Simulation summary

crystal	case	method	remark	result
gas-phase reaction Cu(nacnac)(CO) → Cu(nacnac) + CO	nacnac: N,N'-dimethyl-2,4-pentanediiminato	r2SCAN-D4//PBE0-D3(BJ)	this method missed its lab check	bond dissociation enthalpy at 298 K 178.5 kJ/mol
gas-phase reaction LaCl3(NH2Me) → LaCl3 + MeNH2	-	PBE0-D3(BJ)	not checked against measurements	bond dissociation enthalpy at 298 K 126.6 kJ/mol; reaction entropy at 298 K and 1 bar 152 J/(mol K)
gas-phase reaction Ag(allyl) → Ag + allyl	-	r2SCAN-D4//PBE0-D3(BJ)	not checked against measurements	bond dissociation enthalpy at 298 K 115.7 kJ/mol
gas-phase reaction GeCl4(PH3) → GeCl4 + PH3	-	r2SCAN-D4//PBE0-D3(BJ)	not checked against measurements; a ligand is only loosely held	bond dissociation enthalpy at 298 K 2.4 kJ/mol
gas-phase reaction ZnMe(NiPr2) → ZnMe + NiPr2	-	ωB97M-V//PBE0-D3(BJ)	not checked against measurements; unsure, as CCSD(T) disagrees	bond dissociation enthalpy at 298 K 301.0 kJ/mol; Gibbs energy of reaction at 298 K and 1 bar 252 kJ/mol; Gibbs energy of reaction at 500 K and 1 bar 216 kJ/mol; Gibbs energy of reaction at 700 K and 1 bar 180 kJ/mol
gas-phase reaction WHF5 → WF5 + H	-	ωB97M-V//PBE0-D3(BJ)	not checked against measurements	bond dissociation enthalpy at 298 K 195.1 kJ/mol; Gibbs energy of reaction at 298 K and 1 bar 156 kJ/mol; Gibbs energy of reaction at 500 K and 1 bar 130 kJ/mol; Gibbs energy of reaction at 700 K and 1 bar 102 kJ/mol
gas-phase reaction Si(NMe2)3(NSi2H6) → Si(NMe2)3 + NSi2H6	NSi2H6: disilylamido	r2SCAN-D4//PBE0-D3(BJ)	not checked against measurements	bond dissociation enthalpy at 298 K 462.1 kJ/mol
gas-phase reaction Pd(PMe3)4 → Pd(PMe3)3 + PMe3	-	r2SCAN-D4//PBE0-D3(BJ)	not checked against measurements	bond dissociation enthalpy at 298 K 86.1 kJ/mol
gas-phase reaction Ir(CO)3(NO) → Ir(CO)3 + NO	-	r2SCAN-D4//PBE0-D3(BJ)	not checked against measurements	bond dissociation enthalpy at 298 K 218.1 kJ/mol
gas-phase reaction SnMe3Cl → SnMe3 + Cl	-	CCSD(T)//PBE0-D3(BJ)	-	bond dissociation enthalpy at 298 K 411.5 kJ/mol
the gas-phase reaction BiMe2(SH) → BiMe2 + SH	-	PBE0-D3(BJ)	not checked against measurements	bond dissociation enthalpy at 298 K 249.5 kJ/mol; reaction entropy at 298 K and 1 bar 141 J/(mol K)
the gas-phase reaction MoCl5(SH) → MoCl5 + SH	-	r2SCAN-D4//PBE0-D3(BJ)	not checked against measurements	bond dissociation enthalpy at 298 K 101.6 kJ/mol
gas-phase reaction Zr(OMe)4(thf) → Zr(OMe)4 + THF	thf: tetrahydrofuran	r2SCAN-D4//PBE0-D3(BJ)	not checked against measurements	bond dissociation enthalpy at 298 K 50.4 kJ/mol
gas-phase reaction MoMeF5 → MoF5 + Me	-	ωB97M(2)//PBE0-D3(BJ)	-	bond dissociation enthalpy at 298 K 112.2 kJ/mol
gas-phase reaction Zr(NHtBu)(NMe2)3 → Zr(NMe2)3 + NHtBu	-	CCSD(T)//PBE0-D3(BJ)	not checked against measurements	bond dissociation enthalpy at 298 K 401.1 kJ/mol
gas-phase reaction GaMeCl2 → GaMeCl + Cl	-	r2SCAN-D4//PBE0-D3(BJ)	not checked against measurements	bond dissociation enthalpy at 298 K 421.8 kJ/mol
gas-phase reaction Al(GeH3)Cl2 → AlCl2 + GeH3	-	CCSD(T)//PBE0-D3(BJ)	not checked against measurements	bond dissociation enthalpy at 298 K 290.8 kJ/mol
gas-phase reaction IrBr → Ir + Br	-	r2SCAN-D4//PBE0-D3(BJ)	not checked against measurements; spin-orbit coupling is treated only roughly	bond dissociation enthalpy at 298 K 310.7 kJ/mol
the gas-phase reaction VF3 → VF2 + F	-	ωB97M-V//PBE0-D3(BJ)	-	bond dissociation enthalpy at 298 K 499.0 kJ/mol; Gibbs energy of reaction at 298 K and 1 bar 463 kJ/mol; Gibbs energy of reaction at 500 K and 1 bar 439 kJ/mol; Gibbs energy of reaction at 700 K and 1 bar 415 kJ/mol
gas-phase reaction InCl2(NH2) → InCl(NH2) + Cl	-	ωB97M-V//PBE0-D3(BJ)	not checked against measurements	bond dissociation enthalpy at 298 K 380.3 kJ/mol; Gibbs energy of reaction at 298 K and 1 bar 339 kJ/mol; Gibbs energy of reaction at 500 K and 1 bar 310 kJ/mol; Gibbs energy of reaction at 700 K and 1 bar 282 kJ/mol
the gas-phase reaction AlMe3(py) → AlMe3 + pyridine	py: pyridine	r2SCAN-D4//PBE0-D3(BJ)	this method missed its lab check	bond dissociation enthalpy at 298 K 112.2 kJ/mol
gas-phase reaction Rh(hfac)(CO)2 → Rh(hfac)(CO) + CO	hfac: hexafluoroacetylacetonato	ωB97M-V//PBE0-D3(BJ)	not checked against measurements	bond dissociation enthalpy at 298 K 200.3 kJ/mol; Gibbs energy of reaction at 298 K and 1 bar 152 kJ/mol; Gibbs energy of reaction at 500 K and 1 bar 118 kJ/mol; Gibbs energy of reaction at 700 K and 1 bar 84 kJ/mol
gas-phase reaction ScCl2(NEtMe) → ScCl2 + NEtMe	-	ωB97M-V//PBE0-D3(BJ)	not checked against measurements	bond dissociation enthalpy at 298 K 362.3 kJ/mol; Gibbs energy of reaction at 298 K and 1 bar 310 kJ/mol; Gibbs energy of reaction at 500 K and 1 bar 272 kJ/mol; Gibbs energy of reaction at 700 K and 1 bar 236 kJ/mol
the gas-phase reaction TeMe(NMe2) → TeMe + NMe2	-	r2SCAN-D4//PBE0-D3(BJ)	not checked against measurements; spin-orbit coupling is treated only roughly	bond dissociation enthalpy at 298 K 147.7 kJ/mol